Simulation summary

Q: What does optB86b-vdW give for SnGeSeTe [P21/m]?
A: The formation energy is -0.22 eV per atom.

Q: What does r²SCAN give for Os2YP2 [I4/mmm]?
A: The formation energy is -0.86 eV per atom.

Q: What does r²SCAN give for cubic BAs [F-43m]?
A: The formation energy is -0.11 eV per atom.

Task: estimate the LDA result for PtNiCo2Ca4N4 [Fmmm].
Answer: formation energy -0.92 eV per atom